[DFT (r2SCAN)] Sc6BeP (P21/m): calculated energy gap = 0.00 eV
[G0W0 with spin-orbit coupling] Cs2PoBr6 (Fm-3m): calculated energy gap = 3.41 eV
[hybrid DFT (HSE06)] Ba2CeSbO6 (C2/m): calculated energy gap = 3.21 eV
[DFT (PBE)] Cs2LiGdI6 (R-3m): calculated energy gap = 1.39 eV
[hybrid DFT (HSE06)] CaMgBeN2 (P21/c): calculated energy gap = 3.35 eV
[hybrid DFT (HSE06)] Na2ThTeO6 (P21): calculated energy gap = 4.87 eV
[hybrid DFT (HSE06)] RbNa2Au3Sb2 (R-3m): calculated energy gap = 0.63 eV
[r2SCAN+U] Co2Cr2O7 (C2/m): calculated energy gap = 1.32 eV
[hybrid DFT (HSE06)] CsTaSe3 (P63mc): calculated energy gap = 0.51 eV
[DD-RSH-CAM with spin-orbit coupling] RaSr2I6 (P-31m): calculated energy gap = 6.10 eV
[DFT (r2SCAN)] LaIr3Si2 (Imma), spin-paired calculation: calculated energy gap = 0.00 eV
[hybrid DFT (HSE06)] NbO(AsO4) (P4/n): calculated energy gap = 4.84 eV